Simulation summary

r2SCAN+rVV10 run on hydroxylated bixbyite In2O3(111), with 3.4 bridging OH per nm², after adsorbing 4.5 HCl per nm², 1.78 nm² cell (remark: a rebuilt layer, which a real surface needn't reach; from a provisional projection) finished: mean Cl-In ICOHP for added chlorine bonded to 1 In = -4.57 eV, mean ICOBI per Cl–In bond, added Cl with 1 In neighbors = 0.62
RPBE-D3//r2SCAN+rVV10 run on HBr adsorbed on an amorphous Si2N2O surface terminated with 1.7 NH2, 3.4 OH and 3.4 NH groups per nm², coverage 0.85 per nm², reacted: split into Br (unbound) and H (on N), 1 Br-H bond opened (remark: not checked against measurements; one small patch, and a learned potential made the glass; the surface is metastable, as it has a lower form; other products may be lower) finished: energy of reactive adsorption from the gas phase, negative for exothermic adsorption = -1.14 eV
RPBE on PBEsol geometries run on Mo (space group Im-3m, No. 229), Mo-site Re impurity at the screw dislocation (b = 1/2⟨111⟩), dislocation with b = 1/2⟨111⟩ lying along ⟨111⟩, defect–image distance 8.1 Å along the line (remark: the same calculation in r2SCAN missed its lab check in other metals) finished: defect–dislocation interaction energy, with attraction counted as positive = 0.11 eV
r2SCAN+rVV10 run on vacuum-separated HfO2 (111) slab containing 5 cation planes and constructed from the non-centrosymmetric orthorhombic structure (space group Pca2_1), polar along c, each face carrying 6 H2O per 45 Å² surface cell (remark: not checked against measurements) finished: projection of the mid-slab polar displacement onto its bulk direction, normalized by the bulk magnitude = 74 %, magnitude of the in-plane cation–anion polar displacement at the film center = 0.216 Å, cation off-centering with respect to the anion sublattice in the middle of the film, toward the positive face = 0.066 Å
LAK on r2SCAN geometries run on glassy InGaZnO4, O atom (bonded to 2 In and 1 Zn; 3.76 Å from the defect) at an O vacancy (charge +2; the missing O was bonded to 1 In, 1 Ga and 1 Zn; nearest metals Zn at 2.3 Å, In at 2.6 Å, Ga at 2.7 Å, Zn at 3.2 Å and In at 3.4 Å) (remark: such values missed their lab check; a learned potential made the glass) finished: ¹⁷O quadrupolar coupling constant C_Q = 4.96 MHz
PBEsol on r2SCAN geometries run on Al on Ni's site in amorphous Ni55W45, mean over sites (remark: not checked against measurements; a learned potential made the glass) finished: E_sub (vs. bulk Al and bulk Ni) = -0.53 eV
r2SCAN+rVV10 run on ZnMe2 adsorbed on α-quartz SiO2(0001) with 9.7 geminal silanols per nm², intact molecule, surface coverage 0.70 nm^-2 finished: net Bader charge of the adsorbate = 0.00 e, vacuum energy level shift on adsorption = 0.08 eV
PBEsol ΔSCF on r2SCAN+rVV10 geometries run on clean (0001) surface of ruthenium, O atom (in O3Ru; bonded to Ru) of the adsorbed product of the step RuO4 → RuO3* + O*, adsorbed at a surface density of 0.99 × 10¹⁴ per cm² (remark: its lab check passed, but had no case like this; the product may have lower forms) finished: O 1s core-electron binding energy (CEBE) from E_F on a scale anchored to one measured line = 529.67 eV
HSE06-D3(BJ)//r2SCAN+rVV10 run on otherwise H-terminated 4H-SiC(000-1) with bilayer steps, reaction Cl* + H* → HCl(g) (recombinative desorption) at an atom of a step's edge and a top atom bonded to it (Si-Cl and C-H), A = 2.62 nm² per surface cell (remark: r2SCAN+rVV10 missed its lab check on barriers; the saddle may be that of another motion) finished: activation energy E_a = 3.74 eV, reverse barrier from the adsorbed products = 0.10 eV, overall energy barrier including desorption (largest rise from any state to a later one) = 4.04 eV
r2SCAN (VASP) run on Ag (space group Fm-3m), Ag vacancy at the intrinsic stacking fault on (111) (remark: not checked against measurements) finished: E_seg at the site nearest the fault plane, negative for binding = -0.004 eV
harmonic transition-state theory on optB88-vdW//rev-vdW-DF2 run on reaction Ir(cyclo[CCH2CH2CHCHCH2CH2CH])(MeCp)* → Ir(MeCp)* + cyclo[CCH2CH2CHCHCH2CH2CH]* on Ir(111) (remark: the same calculation in rev-vdW-DF2 missed its lab check on barriers; only an estimate, as no saddle converged) finished: log10 of the forward rate constant in s⁻¹ at 200 °C = -3.8, log10 of the forward rate constant in s⁻¹ at 300 °C = -0.7, log10 of the forward rate constant in s⁻¹ at 400 °C = 1.6, log10 of the reverse reaction rate per site in s⁻¹ at unit coverages and 300 °C = -1.9
optB88-vdW//rev-vdW-DF2 run on splitting of adsorbed NH3 into adsorbed NH2 and one hydrogen adatom on the silicon-terminated (210) face of HfSi (axis lengths b < c < a) (remark: the same calculation in rev-vdW-DF2 missed its lab check) finished: E_TS − E_IS, with the adsorbed reactant as initial state = 1.21 eV, saddle-point energy with respect to the gaseous reactant = -0.11 eV
rev-vdW-DF2 run on substitutional Hf at the Ni site 1.7 Å below the Ni/Si-terminated NiSi(111) surface, cell edges b₀ < a₀ < c₀, Hf sits off the site in the optimized structure (remark: a host atom moved far off its site) finished: z(Hf) − z(top atoms of clean surface) = -0.96 Å, shift of Hf from its lattice site = 0.85 Å, distance from the hafnium atom to its nearest nickel neighbor = 2.51 Å, distance from the hafnium atom to its nearest silicon neighbor = 2.63 Å, q_Bader(Hf) = 1.36 e, largest host-lattice atomic displacement u_max = 1.29 Å
PBE0-D3(BJ)//ωB97X-D3(BJ) run on electron-attachment-induced fragmentation of vapor-phase NH3 into NH2⁻ and neutral H (remark: not checked against measurements) finished: thermochemical threshold at 0 K = 3.87 eV
a collision-limit estimate on CCSD(T)//PBE0-D3(BJ) run on gas-phase reaction TiCl3(NEt2) → TiCl2(NEt2) + Cl (remark: not checked against measurements) finished: log10 of an upper bound on the high-pressure rate constant in s⁻¹ at 200 °C = -28.1, log10 of an upper bound on the high-pressure rate constant in s⁻¹ at 300 °C = -20.3, log10 of an upper bound on the high-pressure rate constant in s⁻¹ at 400 °C = -14.7
transition-state theory on r2SCAN+rVV10 run on OH-terminated amorphous TiO2 (4.1 OH nm⁻²), MoCl5 adsorbed on a full inhibitor layer of butylphosphonic acid (bound by BuPO3H2 + OH* → PC4H10O3* + H2O; 3.4 per nm²), less one molecule per cell,, at a gas pressure of 10 Pa, in a 1.46 nm² simulation cell (remark: not checked against measurements; one patch of a glass that a learned potential made; the reference layer relaxed to a lower form; with estimated vibrations) finished: log10 θ_eq of the intact molecule at 400 °C, neglecting reactions = -6.0